Computed values

At the r²SCAN ΔSCF on r²SCAN+rVV10 geometries level, a surface Ti atom (bonded to 5 O, and to O of the adsorbate; 1.5 Å below the adsorbate-free surface's top heavy atom) beside the adsorbed product of the step O-Ti(OMe)3* + H2O → O-Ti(OH)(OMe)2* + MeOH (earlier: Ti(OMe)4 monomer binds at O-H and loses OMe as MeOH) on surface-hydroxylated anatase TiO₂(001) (4.7 OH_t/nm²) (surface coverage 0.78 nm⁻²) (remark: its lab check passed, but had no case like this; the real surface's full reconstruction is left out; its calibration, in a metal, may not carry over; the product may have lower forms; less sure for a transition metal in a compound) shows an EB(Ti 2p3/2) (adsorbate-free surface E_vac = 0, calibrated to one experimental line) of 463.42 eV.